| formula | symmetry | case | theory | result | expt. |
|---|---|---|---|---|---|
| trigonal Pb2Nb2Zr2C3 | #164 | non-spin-polarized | r2SCAN+rVV10 | ρ_calc 8.91 g/cm^3; cohesive energy 6.71 eV/atom; N(E_F) 0.316 per eV per atom | - |
| orthorhombic AlFe5Si4 | #19 | - | r2SCAN | ρ_calc 6.18 g/cm^3; E_hull (compound itself excluded from the hull) 39 meV/atom; cohesive energy 4.82 eV/atom; N(E_F) 0.49 per eV per atom | - |
| triclinic As4XeKrO6 | #1 | - | vdW-DF3-opt2 | ρ_calc 3.69 g/cm^3; E_hull (compound itself excluded from the hull) 16 meV/atom | - |
| tetragonal AgPd5Te2 | #139 | - | r2SCAN+rVV10 | ρ_calc 9.59 g/cm^3; E_hull (compound itself excluded from the hull) 88 meV/atom; cohesive energy 3.99 eV/atom; N(E_F) 0.76 per eV per atom | - |
| hexagonal GaIr2Ba3 | #194 | - | r2SCAN | ρ_calc 7.78 g/cm^3; E_hull (compound itself excluded from the hull) -1 meV/atom; cohesive energy 4.29 eV/atom; N(E_F) 0.59 per eV per atom | - |
| rammelsbergite (nickel diarsenide) | - | - | PBE | ρ_calc 6.92 g/cm^3; E_hull (compound itself excluded from the hull) -36 meV/atom; cohesive energy 3.82 eV/atom; N(E_F) 0.46 per eV per atom | density = 7.1 g/cm³ (rammelsbergite, specific gravity) |
| orthorhombic SnAl2GaZr2 | #51 | - | r2SCAN | ρ_calc 6.02 g/cm^3; E_hull (compound itself excluded from the hull) 139 meV/atom; cohesive energy 4.54 eV/atom; N(E_F) 0.45 per eV per atom | - |
| monoclinic zirconium triselenide | #11 | - | r2SCAN+rVV10 | ρ_calc 5.66 g/cm^3; E_hull (compound itself excluded from the hull) -62 meV/atom; cohesive energy 4.76 eV/atom | - |
| tetragonal InRh2Th2 | #127 | - | PBE | ρ_calc 11.29 g/cm^3; E_hull (compound itself excluded from the hull) -24 meV/atom; cohesive energy 6.12 eV/atom; N(E_F) 0.61 per eV per atom | - |
| BaPt3 | I41/amd | - | r2SCAN | ρ_calc 13.51 g/cm^3; E_hull (compound itself excluded from the hull) 53 meV/atom; cohesive energy 5.43 eV/atom; N(E_F) 0.41 per eV per atom | - |
| tetragonal Ni2DySb2 | #129 | - | r2SCAN | ρ_calc 9.10 g/cm^3; E_hull (compound itself excluded from the hull) 113 meV/atom; N(E_F) 0.39 per eV per atom | - |
| monoclinic AgPo2I | #14 | - | r2SCAN+rVV10 | ρ_calc 7.73 g/cm^3; E_hull (compound itself excluded from the hull) 23 meV/atom; cohesive energy 2.50 eV/atom | - |
| half-Heusler GaPtTa | - | - | r2SCAN | ρ_calc 13.58 g/cm^3; E_hull (compound itself excluded from the hull) -90 meV/atom; cohesive energy 6.18 eV/atom | - |
| orthorhombic Rh3La3Ge2Si | #59 | non-spin-polarized | r2SCAN+rVV10 | ρ_calc 7.82 g/cm^3; cohesive energy 5.77 eV/atom; N(E_F) 0.649 per eV per atom | - |
| triclinic Ga4Cu6S9 | #1 | - | LDA | ρ_calc 4.84 g/cm^3 | - |
| orthorhombic cadmium orthosilicate | #70 | - | r2SCAN | ρ_calc 6.01 g/cm^3; E_hull (compound itself excluded from the hull) -13 meV/atom; cohesive energy 4.67 eV/atom | - |
| tetragonal ordered Ga0.5Al0.5P | #115 | - | optB86b-vdW | ρ_calc 3.20 g/cm^3; E_hull (compound itself excluded from the hull) 3 meV/atom | - |
| Sr2TiSiO6 | Fm-3m | - | r2SCAN | ρ_calc 5.35 g/cm^3; E_hull (compound itself excluded from the hull) 85 meV/atom; cohesive energy 6.28 eV/atom | - |
| trigonal Ti4Ge2N3 | #164 | - | r2SCAN | ρ_calc 5.94 g/cm^3; E_hull (compound itself excluded from the hull) 87 meV/atom; cohesive energy 5.90 eV/atom; N(E_F) 0.32 per eV per atom | - |
| NbRh4 | R-3m | - | PBE | ρ_calc 11.31 g/cm^3; E_hull (compound itself excluded from the hull) 354 meV/atom; cohesive energy 6.05 eV/atom; N(E_F) 1.43 per eV per atom | - |
| monoclinic Pb3Br7 | #12 | - | r2SCAN+rVV10 | ρ_calc 6.19 g/cm^3; E_hull (compound itself excluded from the hull) 21 meV/atom; cohesive energy 2.90 eV/atom | - |
| TaSi2 | I4/mmm | - | PBE | ρ_calc 8.89 g/cm^3; E_hull (compound itself excluded from the hull) 72 meV/atom; cohesive energy 6.16 eV/atom; N(E_F) 0.28 per eV per atom | TaSi2 (C40, P6222): density = 9140 kg/m³ |
| hexagonal SrRaO2 | #194 | - | r2SCAN | ρ_calc 7.25 g/cm^3; E_hull (compound itself excluded from the hull) 30 meV/atom; cohesive energy 4.96 eV/atom | - |
| tetragonal Pd15Ca3Sb2 | #123 | - | r2SCAN | ρ_calc 9.72 g/cm^3; E_hull (compound itself excluded from the hull) 40 meV/atom; cohesive energy 4.12 eV/atom; N(E_F) 0.52 per eV per atom | - |